DFT results

formula & space group & measured & method & remark & formation energy [eV/atom] \\
\hline
hexagonal Sc₂MoB₆ & P6/mmm & - & r²SCAN+rVV10 & - & -0.85 \\
trigonal CaInSiH & P3m1 & - & RPA@r²SCAN & - & -0.22 \\
tetragonal Zr₂Ti₂GeSi & P4mm & - & OFR2 & - & -0.79 \\
trigonal InGa₃PSb₃ & P3m1 & - & PET-MAD-S 1.6 (machine-learned potential) & - & -0.20 \\
trigonal HgZn₇S₇Se & P3m1 & - & PET-OMAD-S (machine-learned potential) & - & -0.72 \\
cubic HfZrCo₄ & F-43m & - & WC & - & -0.40 \\
CaGa2As2O7 & R32 & - & MACE-MPA-0 (machine-learned potential) & - & -1.97 \\
trigonal GeV₂C₂Sn & P3m1 & - & RPA@PBEsol & doubtful: it includes the strain energy of another functional's geometry & 0.65 \\
pseudocubic Si₃P₄ & P-43m & - & PBEsol & - & -0.13 \\
CaMg2Bi2 & P-3m1 & - & PBEsol & - & -0.57 \\
orthorhombic Pt₅IrSi₃ & Amm2 & - & HSE06 & doubtful: it includes the strain energy of another functional's geometry & -0.75 \\
orthorhombic In₃AlAs₂P₂ & Fmm2 & - & PET-OMAD-S (machine-learned potential) & - & -0.27 \\
IrRhAl4 & C2/m & - & LDA & doubtful: it includes the strain energy of another functional's geometry & -0.77 \\
hexagonal MoNi₂Al & P6₃/mmc & - & LDA & doubtful: it includes the strain energy of another functional's geometry & -0.23 \\
Ru3PtCu2Al6 & I4mm & - & optB86b-vdW & doubtful: it includes the strain energy of another functional's geometry & -0.61 \\
CdY2Ag & P4/mmm & - & SG4 & - & -0.34 \\
TaNiSi4 & R-3m & - & PET-OMat-S (machine-learned potential) & - & -0.21 \\
rhombohedral V₂Zn₂C & R-3m & - & PET-OMat-S (machine-learned potential) & - & -0.28 \\
trigonal Ti₂V & P-3m1 & - & RPA@r²SCAN & - & 0.11 \\
GaTaO4 & F-43m & - & r²SCAN+D3(BJ) & - & -2.50 \\
rhombohedral Ti₂Cr₃Mo & R-3m & - & OFR2 & - & -0.04 \\
rhombohedral Ga₂Al₂BSb₅ & R3m & - & HSE06 & - & -0.03 \\
trigonal Ti₂S₂SeTe & P3m1 & - & PBEsol & doubtful: it includes the strain energy of another functional's geometry & -1.13 \\
cubic AlLaAgIn & F-43m & - & LDA & - & -0.29 \\
trigonal Ti₃S₄Se₂ & P3m1 & - & rVV10 & - & -1.33 \\
rhombohedral Hf₃Mg₂ & R-3m & - & HSE06 & doubtful: it includes the strain energy of another functional's geometry & 0.22 \\
Mg2Zr2Zn & I4/mmm & - & HSE06 & - & -0.08 \\
tetragonal RbNaMg₂P₂ & P4mm & - & r2SCAN & - & -0.74 \\
tetragonal MgC₂ & P4₂/mnm & formation enthalpy = 87.86 kJ/mol (tetragonal, 298.15 K) & RPA@r²SCAN & - & 0.20 \\
Mg3Zn2Ag3 & P-62m & - & r2SCAN & - & -0.08 \\
K3La2TbS6 & C2/m & - & MACE-MPA-0 (machine-learned potential) & - & -1.91 \\
Hf2ZnGa3 & R-3m & - & PET-MAD-S 1.6 (machine-learned potential) & - & -0.42 \\